DFT results

SrGe2As2 in R-3m, sheet, 1 layer by HSE06 => calculated band gap 1.25 eV
VZn3Pt5 in Imm2 by HSE06 (remark: doubtful: the cells may be in different spin or electronic states, so their differences needn't come from the stated change) => energy of formation -0.51 eV/atom
Li2SeO4 in P4_122 by LDA (remark: doubtful: it includes the strain energy of another functional's geometry) => energy of formation -1.58 eV/atom; vs expt.: Li2SeO4 (R-3): formation enthalpy = -1127.7 kJ/mol (single crystal, 298.15 K, solution calorimetry)
Nb5VMo6Si4 in C2 by r²SCAN => density of states within about 0.4 eV of the Fermi level 0.427 states/eV per atom, energy of mixing from V3Mo3Si2 and Nb3Mo3Si2 in the R32 structure 11.15 meV/atom
Sr3Pd4Sb4 in Immm by HSE06 => density of states within about 0.4 eV of the Fermi level 0.385 states/eV per atom
Ni3CuS8 in R-3, Zn atom occupying a Ni lattice site (Zn_Ni), site fraction 1/6 by r2SCAN+rVV10 => spin polarisation near the Fermi level 43.46 %, net spin moment of the cell 8.002 μB, largest spin moment on one atom 1.301 μB
BaFeP in P4/nmm by HSE06 (remark: doubtful: it includes the strain energy of another functional's geometry) => energy of formation -0.35 eV/atom
InSbSe, free-standing 2D crystal by r²SCAN => lattice constant a 4.082 Å, lattice constant b 6.884 Å, height between the outermost atoms 4.234 Å
SrAgBi (11-20) in R-3m, t_film = 10.0 Å by BLYP => density of states within about 0.2 eV of the Fermi level 0.228 states/eV per atom
InGa6AlSb8 in P1 by HSE06 => calculated widest gap near the Fermi level 0.669 eV, calculated gap between filled and empty levels 0.669 eV
FeNbF6 in Fm-3m, neutral vacant Fe site (Va_Fe), supercell size: 32 atoms, reference: pure elements by r²SCAN (remark: doubtful: the run may have ended in a false, metastable or unconverged electronic or spin state) => defect formation energy -0.62 eV
HgZnSe2, (100) film, about 11 Å thick ({10-10} on the underlying hexagonal axes), with Te for the outermost Se by HSE06 => electron affinity 4.05 eV
Si5C in P-3m1 by r²SCAN => lattice constant a 3.600 Å, lattice constant c 17.90 Å
NbWS2Se2 in P3m1, I substituting for Se (site 3 of 4), 1 in 16 by HSE06 (remark: doubtful: the cells may differ in a second way, such as a distortion that only some of them made, so their differences needn't come from the stated change) => density of states within about 0.4 eV of the Fermi level 0.238 states/eV per atom
Sc2V2O7 in C2/m by LDA+U => largest spin moment on one atom 1.055 μB
Sc12Al4PO23 in P1 by mTASK => largest spin moment on one atom 0.359 μB
Ca2Pd9Bi in P4/mmm, Zn atom occupying a Pd lattice site (Zn_Pd) (site 1 of 4), site fraction 1/18 by HSE06 => substitution energy -0.12 eV
trilayer nickelate La4Ni3O8 by PBEsol+DMFT => largest lasting moment of a d shell in the paramagnet 0.495 μB, largest instantaneous moment of a d shell 1.063 μB
Fe3Co2Pt3Ni4 in Pm, neutral vacant Pt site (Va_Pt) (next to 3 Co, 4 Fe, 1 Ni and 4 Pt), 24-atom simulation cell by WC => density of states within about 0.4 eV of the Fermi level 0.876 states/eV per atom, spin polarisation near the Fermi level -51.64 %, net spin moment of the cell 31.4 μB, largest spin moment on one atom 2.944 μB
Sc2Ag2C, (11-20) surface slab, ca. 10 Å thick, in the ordered crystal's own setting, outermost Sc sites occupied by Hf by PBEsol => work function 3.64 eV
Zn2In2S5, neutral vacant Zn site (Va_Zn) (site 1 of 2) in a sheet, 36-atom simulation cell by r²SCAN (remark: doubtful) => work function 6.27 eV
AuCr4GaS8 in F-43m, Co atom occupying an Au lattice site (Co_Au), site fraction 1/4 by r²SCAN (remark: not the ground state) => substitution energy -0.45 eV
Ba5InGa2 in Fmmm by r²SCAN => density of states within about 0.4 eV of the Fermi level 1.024 states/eV per atom
Pb5S2Se3 (0 1 0) in Immm, t_film = 12.1 Å by r²SCAN => ionization energy 4.62 eV
Ag2CdGeSe3Te (0 1 0) in Cm, t_film = 8.4 Å by HSE06 => surface energy 0.28 J/m2
CrPt6In in P4/mmm, neutral C at an interstitial site (C_i), 32-atom simulation cell by HSE06 => density of states within about 0.4 eV of the Fermi level 0.513 states/eV per atom, spin polarisation near the Fermi level 16.26 %, largest spin moment on one atom 3.313 μB
Hf2TiMoC2N2 in C2 by PET-OMAD-S (machine-learned potential) => energy of mixing from Ti3MoC2N2 and Hf3MoC2N2 in the Imm2 structure 25.60 meV/atom
Mn2Co3Al in Cmmm by HISS => calculated band gap 0.00 eV
Pt3Ni2Al3 in P4mm by PBEsol => volume 13.6 Å³/atom
Hf2MoRu in P4/mmm by PBEsol => elastic Debye temperature 321.9 K
Ni11AsSi4 in P4/mmm, middle impurity pair by OFR2 => density of states within about 0.4 eV of the Fermi level 0.671 states/eV per atom
LaZr2Ir2 in I4/mmm, neutral La-on-Zr antisite defect (La_Zr), supercell size: 25 atoms, reference: pure elements by PBEsol => defect formation energy 1.31 eV